According to HSE06, Sc on Ce's site in ceria (CeO2) (Fm-3m) (net spin 2 μB at charge +1 and 1 μB at charge 0) (remark: the same atoms are lower as another defect; the carrier changes its orbital on the way; from an extrapolated curve; such barriers missed their lab check, and real ones can be far lower) has a classical capture barrier from the configuration-coordinate curves (electron capture at charge +1) of 0.42 eV and a classical capture barrier from the configuration-coordinate curves (hole capture at charge 0) of 0.01 eV. At the G0W0@ωB97X-D3(BJ)//ωB97X-D3(BJ) level, gaseous Mo(tBu)Cl5 (name: (tert-butyl)pentachloromolybdenum) (remark: not checked against measurements) shows a binding energy of occupied level 7 (counted from the highest, with levels of like energy grouped) of 12.3 eV, a binding energy of occupied level 8 (counted from the highest, with levels of like energy grouped) of 12.5 eV, a binding energy of occupied level 9 (counted from the highest, with levels of like energy grouped) of 12.9 eV, a binding energy of occupied level 10 (counted from the highest, with levels of like energy grouped) of 13.3 eV, a binding energy of occupied level 11 (counted from the highest, with levels of like energy grouped) of 13.4 eV and a binding energy of occupied level 12 (counted from the highest, with levels of like energy grouped) of 13.6 eV.